crystal	system	functional	remark	solution energy at the most stable site (relative to the free gas, negative if bound, median of 5 cells) [eV]
SiO2 (amorphous, densified)	one N2 molecule	rev-vdW-DF2 on r2SCAN+rVV10 geometries	not checked against measurements; the glass is a bond-switching model	0.06